First-principles data

| Crystal | Space group | System | Functional | Remark | Result |
|---|---|---|---|---|---|
| (100) RuRh4Pt4 surface | I4/mmm | slab thickness = 16.3 Å | PET-OMat-S (machine-learned potential) | - | surface energy γ 2.2 J m-2 |
| CdSnSiO5 | C2/c | neutral Si vacancy, 48-atom cell | PBEsol | - | total spin magnetic moment of the cell 2 μ_B; largest local spin magnetic moment μ_spin 0.389 μ_B |
| Nb3WMo2 | Imma | (001) surface, 20.3 Å film | r²SCAN | - | surface energy γ 2.8 J m-2 |
| HfSeTe | Pm | - | LDA | - | density of electronic states g(E) within roughly 0.4 eV on either side of the Fermi level 0.189 states/eV per atom |
| Sc2Ni3Zn | P63/mmc | - | PBEsol | - | atomic volume 14 Å³/atom |
| Sn2Ag3AuIn2Bi2 | P3m1 | - | vdW-DF3-opt2 | doubtful: it includes the strain energy of another functional's geometry | energy relative to the composition-weighted average of SnAu2InBi and SnAg2InBi in their P3m1 forms 90.14 meV atom⁻¹ |
| (111) Cs2CeI6 surface | Fm-3m | slab thickness = 13.6 Å | SevenNet-0 (machine-learned potential) | - | surface energy γ 0.0 J m-2 |
| HfTi3Mo4C8 | P-1 | N substituting for C (site 2 of 3), 1 in 24 | TM | doubtful: it includes the strain energy of another functional's geometry | substitution energy E_sub -1.4 eV |
| CsRbCdHgSb2 | P3m1 | gallium-on-mercury substitution, site fraction 1/4 | PBEsol | doubtful: this method may have relaxed the cell to another structure than the given one | substitution energy E_sub 0.6 eV |
| ilmenite-type ZnSnO3 | R-3 | - | HSE06 | doubtful: it includes the strain energy of another functional's geometry | enthalpy of formation -1.6 eV atom⁻¹ |
| BaZnO2 | P3121 | - | r²SCAN | - | enthalpy of formation -2.3 eV atom⁻¹ |
| Co3Cu2Al2 | R3m | - | MACE-MPA-0 (machine-learned potential) | without LO-TO splitting | top zone-centre optical mode 342 cm⁻¹ |
| Fe2Si | P-3m1 | Ir substituting for Fe (next to 2 Fe and 6 Si), 1 in 24 | HSE06 | doubtful: it includes the strain energy of another functional's geometry | substitution energy E_sub -1.7 eV |
| (100) Tl3ClBr2 surface | Immm | slab thickness = 11.5 Å | HSE06 | - | calculated electronic band gap 2.9 eV |
| (010) LaIrAl surface | Pnma | slab thickness = 4.2 Å | r²SCAN | - | work function Φ 2.2 eV |
| HfPtTe4 | P-3m1 | - | HISS | doubtful | density of electronic states g(E) within roughly 0.4 eV on either side of the Fermi level 0.127 states/eV per atom |